Simulation summary

## an adlayer of atomic Cu on Al/Cu-terminated θ-CuAl2(101), 1.41 nm² cell
rev-vdW-DF2 results
remark: not checked against measurements; lies above a mixture of thinner and denser layers in rev-vdW-DF2
mean formation energy per adsorbate (2.1 per nm², against Cu(s)): -0.06 eV

## SiF adsorbed on Rh(100), A = 1.16 nm²
rev-vdW-DF2 results
mean formation energy per adsorbate (0.9 per nm², against HF(g), SiH4(g) and H2(g)): -3.83 eV
mean formation energy per adsorbate (5.2 per nm², against HF(g), SiH4(g) and H2(g)): -3.92 eV
mean formation energy per adsorbate (7.7 per nm², against HF(g), SiH4(g) and H2(g)): -3.86 eV
mean formation energy per adsorbate (10.3 per nm², against HF(g), SiH4(g) and H2(g)): -3.61 eV
mean formation energy per adsorbate (11.2 per nm², against HF(g), SiH4(g) and H2(g)): -3.47 eV
mean formation energy per adsorbate (12.0 per nm², against HF(g), SiH4(g) and H2(g)): -3.32 eV

## C<sub>2</sub>H<sub>5</sub>/Ni<sub>2</sub>Al<sub>3</sub>(10-11) adlayer system with Al termination, A = 1.21 nm²
r²SCAN+rVV10//rev-vdW-DF2 results
remark: not checked against measurements; a forced packing, past saturation
mean formation energy per adsorbate (9.1 per nm², against CH4(g) and H2(g)): 1.52 eV
mean formation energy per adsorbate (9.9 per nm², against CH4(g) and H2(g)): 1.76 eV